{"compound": "TaNbMo2Co8", "space_group": "P3m1", "system": "-1% uniaxial strain along [1-100]", "method": "r2SCAN", "calculated bandgap [eV]": 0.00}